First-principles data

crystal, case, functional, remark, quadrupole coupling C_Q of ¹⁷O [MHz]
amorphous InGaZnO4 of low density (4.75 g/cm³), "O atom (bonded to 1 In and 2 Ga at 1.83 to 2.04 Å), defect-free, quenched sample 6", HSE06 on r²SCAN geometries, such values missed their lab check; a learned potential made the glass, 5.79